Calculations on the Mo-Mo pair (Mo on Cu's site) in Cu in Fm-3m (108-site supercell, 4.41 Å apart, on lattice sites 4.37 Å apart, sharing 2 host neighbours) with RPBE on rescaled r2SCAN geometries (remark: the same calculation in r2SCAN missed its lab check on indium's pairs in Cu and Ag; the interaction reaches far, so further shells and periodic images may matter) yield a binding energy (positive if they attract) of 0.175 eV. With rev-vdW-DF2 on r2SCAN+rVV10 geometries, we obtain for single Zr atom on freestanding pristine monolayer HfSe2 in the 1T phase (remark: the same calculation in r2SCAN+rVV10 missed its lab check; may not be converged) a binding energy (at its deepest site, against the free atom, positive if bound) of 5.13 eV and an energy relative to the free atom (at the transition state for passing through) of -3.33 eV.